formula; symmetry; method; remark; formation energy [eV per atom]
LiCa₂NTe; P4/mmm, no. 123; PET-OMAD-S (machine-learned potential); -; -1.2
K₂MgSiS₄; I4̄2m, no. 121; r²SCAN+D3(BJ)-ATM; -; -1.4
Sc₃InGa₂N₆; P3m1, no. 156; DFT-PBEsol; -; -1.0
Hf₃ZrO; Pm3̄m, no. 221; TPSS; -; -1.1
La₂Pd₂PSbO₂; P4mm, no. 99; SevenNet-0 (machine-learned potential); doubtful: it relaxed to a cell whose proportions differ from the given one's by over 8%; -1.9
KRbNaInF₆; F4̄3m, no. 216; DFT-PBEsol; -; -2.7
AuIn₅S₄Se₄; P4̄2m, no. 111; PET-OMat-S (machine-learned potential); -; -0.5
CaNiF6; R-3; DFT-PBEsol; -; -2.4
NaLaIn2Cl6; R3; PET-OMAD-S (machine-learned potential); -; -1.5
In₃BO₃; P6₃/m, no. 176; DFT-r2SCAN; -; -1.5
Ba₄Co₂Ag₂CN; I4/mmm, no. 139; DFT (LDA); doubtful: it includes the strain energy of another functional's geometry; -0.2
Be₂ZnSSe₂; Cmc2₁, no. 36; PET-MAD-S 1.6 (machine-learned potential); -; -1.0